Calculated properties

We ran r²SCAN+rVV10 on rhombohedral CaCN2 (01-12)/cubic SrTiO3 (100) and found that its work of separation (WoS) is 1.11 J m⁻², its minimum distance across the interface d_min is 2.22 Å and its interface dipole is -1.00 eV. When Fm-3m CoSi2(111) on P21/c HfO2(10-1) is calculated with r²SCAN+rVV10, the minimum distance across the interface d_min is 1.69 Å and the interface dipole is 1.52 eV. When Sb (0001) in contact with Pb-terminated PbTiO3 (100) is calculated with r²SCAN+rVV10 with HSE06 band edges, the Schottky barrier to the conduction band is 2.17 eV. When amorphous ZrO2 with a crystalline Zr3AlC4 metal gate, with 7 interfacial O atoms per nm² is calculated with r2SCAN (remark: a learned potential made the glass; this method failed its lab check), the effective work function of the metal on the dielectric is 4.021 eV. When In0.3125Al0.6875P/AlAs0.25P0.75 on GaAs(001) is calculated with HSE06 + spin-orbit coupling, the conduction band step from In0.3125Al0.6875P to AlAs0.25P0.75 is -0.199 eV, the valence band step from AlAs0.25P0.75 to In0.3125Al0.6875P is -0.018 eV, the calculated energy gap of In0.3125Al0.6875P is 2.087 eV and the calculated energy gap of AlAs0.25P0.75 is 1.870 eV. We ran r²SCAN+rVV10 on cubic ThP (100)/cubic Fe3Al (100) and found that its work of separation (WoS) is 2.70 J m⁻², its minimum distance across the interface d_min is 2.39 Å and its contact potential difference Φ(ThP) − Φ(Fe3Al) is -1.10 eV. When LaS/c-BN (001) is calculated with r2SCAN, the γ_int is 3.80 J m⁻². When a MoSSe/antimonene heterobilayer is calculated with r²SCAN+rVV10 with HSE06 band edges (remark: this method failed a lab check: barrier for holes), the valence band step from MoSSe to antimonene is 0.697 eV. When P63/mmc C(0001) on Pnma Ca3AsN(110) is calculated with r²SCAN+rVV10 with HSE06 band edges (remark: this method failed a lab check: a barrier's change between two metals on one substrate), the Schottky barrier to the conduction band is 1.57 eV and the Schottky barrier to the valence band is 0.06 eV. When Pb (111) in contact with MgCO3 (10−14) is calculated with r²SCAN+rVV10 (remark: this method failed a lab check: a work of adhesion's change between two substrates), the interfacial cleavage energy is 0.29 J m⁻², the work of adhesion (lesser of the work of separation and twice the metal surface energy) is 0.29 J m⁻² and the contact angle is 112 °. When a rhombohedral GeTe (11-20)/cubic Xe (110) junction is calculated with r²SCAN+rVV10 with HSE06 band edges, the valence band step from Xe to GeTe is 3.57 eV and the conduction band step from Xe to GeTe is -2.70 eV. We ran r²SCAN+rVV10 with HSE06 band edges on AgMg (110) in contact with Sc2O3 (110) and found that its Schottky barrier to the conduction band is 1.77 eV.